{"formula": "NiGe", "case": "(100) film, about 8 Å thick, with Al for the outermost Ge", "xc": "r2SCAN meta-GGA", "electronic DOS in a window of about ±0.2 eV centered on the Fermi energy [states/eV per atom]": 0.538}
{"formula": "HfTaN2", "sg": "P-6m2", "xc": "DFT (PBEsol)", "electronic DOS in a window of about ±0.2 eV centered on the Fermi energy [states/eV per atom]": 0.322, "average Fermi velocity [10⁵ m/s]": 4.955}
{"formula": "NbTiC2", "sg": "R-3m, #166", "xc": "DFT (PBE)", "electronic DOS in a window of about ±0.2 eV centered on the Fermi energy [states/eV per atom]": 0.316, "average Fermi velocity [10⁵ m/s]": 6.149}
{"formula": "TiHfS2Se2", "sg": "Pm, #6", "xc": "DFT-LDA", "remark": "doubtful", "electronic DOS in a window of about ±0.2 eV centered on the Fermi energy [states/eV per atom]": 0.156}
{"formula": "B32 ZnLi", "case": "(111) facet, 14.2 Å film", "xc": "r2SCAN meta-GGA", "electronic DOS in a window of about ±0.2 eV centered on the Fermi energy [states/eV per atom]": 0.318}
{"formula": "LaSb2", "sg": "Cmce, #64", "case": "(110) facet, 4.4 Å film", "xc": "DFT (PBEsol)", "electronic DOS in a window of about ±0.2 eV centered on the Fermi energy [states/eV per atom]": 0.253}
{"formula": "Ni2MgP", "sg": "Pnma, #62", "case": "(100) facet, 12.8 Å film", "xc": "DFT (PBE)", "electronic DOS in a window of about ±0.2 eV centered on the Fermi energy [states/eV per atom]": 0.410}
{"formula": "NiCuAl2", "sg": "P4/mmm", "case": "(110) surface, 8.2 Å film", "xc": "DFT-LDA", "electronic DOS in a window of about ±0.2 eV centered on the Fermi energy [states/eV per atom]": 0.422}
{"formula": "MoB4", "sg": "Immm, #71", "case": "(110) facet, 7.6 Å film", "xc": "DFT (PBE)", "electronic DOS in a window of about ±0.2 eV centered on the Fermi energy [states/eV per atom]": 0.261}
{"formula": "CoPd3", "sg": "Pm-3m", "case": "(111) surface, 6.7 Å film", "xc": "AM05", "electronic DOS in a window of about ±0.2 eV centered on the Fermi energy [states/eV per atom]": 1.573, "electron spin polarization in an energy window around E_F [%]": -75.29, "maximum local spin moment [Bohr magnetons]": 2.151}
{"formula": "rock salt TiN", "case": "(001) facet, 18.8 Å film", "xc": "DFT (PBE)", "electronic DOS in a window of about ±0.2 eV centered on the Fermi energy [states/eV per atom]": 0.387}
{"formula": "Fe2SSe", "sg": "P2_1/m, #11", "xc": "r2SCAN+rVV10", "remark": "doubtful", "electronic DOS in a window of about ±0.2 eV centered on the Fermi energy [states/eV per atom]": 0.600}
{"formula": "Ag2Y", "sg": "I4/mmm, #139", "case": "(100) facet, 3.6 Å film", "xc": "DFT (PBE)", "electronic DOS in a window of about ±0.2 eV centered on the Fermi energy [states/eV per atom]": 0.905}
{"formula": "hexagonal Laves phase Cr2Hf", "case": "(10-10) facet, 8.6 Å film", "xc": "r2SCAN meta-GGA", "electronic DOS in a window of about ±0.2 eV centered on the Fermi energy [states/eV per atom]": 1.038}
{"formula": "Cu2Sb", "case": "(001) film, about 12 Å thick", "xc": "optB88-vdW", "electronic DOS in a window of about ±0.2 eV centered on the Fermi energy [states/eV per atom]": 0.388}
{"formula": "Ti2SiGe", "sg": "P-6m2, #187", "case": "(010) facet, 3.5 Å film", "xc": "DFT (PBEsol)", "remark": "doubtful", "electronic DOS in a window of about ±0.2 eV centered on the Fermi energy [states/eV per atom]": 0.466}
{"formula": "WC-type MoN", "sg": "P-6m2", "case": "(11-20) surface, 4.3 Å film", "xc": "r2SCAN meta-GGA", "electronic DOS in a window of about ±0.2 eV centered on the Fermi energy [states/eV per atom]": 0.712}
{"formula": "FeCo2", "sg": "Cmcm", "case": "(001) surface, 4.1 Å film", "xc": "DFT (PBEsol)", "electronic DOS in a window of about ±0.2 eV centered on the Fermi energy [states/eV per atom]": 1.145, "electron spin polarization in an energy window around E_F [%]": -67.79, "maximum local spin moment [Bohr magnetons]": 2.686}
{"formula": "Nb2CN", "sg": "C2/m", "case": "(100) surface, 20.0 Å film", "xc": "r2SCAN+rVV10", "electronic DOS in a window of about ±0.2 eV centered on the Fermi energy [states/eV per atom]": 0.359}
{"formula": "Ru", "sg": "Fm-3m", "case": "(111) surface, 13.0 Å film", "xc": "WC", "electronic DOS in a window of about ±0.2 eV centered on the Fermi energy [states/eV per atom]": 1.259}
{"formula": "Mo", "case": "(001) thin film, about 8 Å thick", "xc": "MS2", "electronic DOS in a window of about ±0.2 eV centered on the Fermi energy [states/eV per atom]": 1.365}
{"formula": "Ni2HfSb", "sg": "P6_3/mmc, #194", "xc": "DFT (PBE)", "electronic DOS in a window of about ±0.2 eV centered on the Fermi energy [states/eV per atom]": 0.675}
{"formula": "VPtSe2Te2", "sg": "Cm", "case": "sheet, 1 layer", "xc": "PBE+D3(BJ)", "electronic DOS in a window of about ±0.2 eV centered on the Fermi energy [states/eV per atom]": 0.479, "electron spin polarization in an energy window around E_F [%]": 54.08, "maximum local spin moment [Bohr magnetons]": 0.952}
{"formula": "NbHfC2", "sg": "P4/mmm, #123", "case": "(110) facet, 4.5 Å film", "xc": "r2SCAN meta-GGA", "electronic DOS in a window of about ±0.2 eV centered on the Fermi energy [states/eV per atom]": 0.290}
{"formula": "Ni2Cu3", "case": "(001) film, about 13 Å thick ({110} on the underlying cubic axes), with Pt for the outermost Ni", "xc": "DFT (PBEsol)", "electronic DOS in a window of about ±0.2 eV centered on the Fermi energy [states/eV per atom]": 0.921}
{"formula": "FeTiB2", "sg": "Pmn2_1, #31", "case": "(110) facet, 8.0 Å film", "xc": "r2SCAN meta-GGA", "remark": "not the ground state", "electronic DOS in a window of about ±0.2 eV centered on the Fermi energy [states/eV per atom]": 0.437, "electron spin polarization in an energy window around E_F [%]": 13.14, "maximum local spin moment [Bohr magnetons]": 1.945}
{"formula": "WGeSi", "case": "(110) thin film, about 9 Å thick, with Ta for the outermost Ge", "xc": "DFT (PBEsol)", "remark": "doubtful: the k-mesh, or the interpolation on it, may be too coarse", "electronic DOS in a window of about ±0.2 eV centered on the Fermi energy [states/eV per atom]": 0.619}
{"formula": "ScY2NaS4", "sg": "C2/m, #12", "case": "(010) facet, 5.8 Å film", "xc": "r2SCAN meta-GGA", "electronic DOS in a window of about ±0.2 eV centered on the Fermi energy [states/eV per atom]": 0.442}
{"formula": "RuNi", "case": "(100) film, about 8 Å thick ({111} on the underlying cubic axes), with Rh for the outermost Ni", "xc": "DFT-LDA", "electronic DOS in a window of about ±0.2 eV centered on the Fermi energy [states/eV per atom]": 1.424}
{"formula": "NbP", "sg": "P-6m2, #187", "case": "(11-20) facet, 6.7 Å film", "xc": "DFT (PBEsol)", "electronic DOS in a window of about ±0.2 eV centered on the Fermi energy [states/eV per atom]": 0.649}
{"formula": "TiGeSi", "sg": "Fdd2, #43", "case": "(100) facet, 3.7 Å film", "xc": "PW91", "electronic DOS in a window of about ±0.2 eV centered on the Fermi energy [states/eV per atom]": 0.664}
{"formula": "LiIn", "sg": "Pm-3m", "case": "(110) surface, 14.2 Å film", "xc": "r2SCAN meta-GGA", "electronic DOS in a window of about ±0.2 eV centered on the Fermi energy [states/eV per atom]": 0.262}